{"formula": "NO adsorbed on bare InP(110)", "case": "coverage 0.68 per nm², intact", "xc": "r2SCAN+rVV10", "remark": "a bond of the surface opens", "min. d(N–In), adsorbate N to surface In [Å]": 2.30, "min. d(O–In), adsorbate O to surface In [Å]": 2.13, "min. d(N–P), adsorbate N to surface P [Å]": 1.70, "largest change in N–O bond distance upon adsorption [Å]": 0.256}
{"formula": "NH3 adsorption on clean Ia-3 In2O3(111)", "case": "not dissociated, surface concentration 0.56E14 cm-2", "xc": "r2SCAN+rVV10", "min. d(N–In), adsorbate N to surface In [Å]": 2.33, "largest change in N–H bond distance upon adsorption [Å]": 0.003}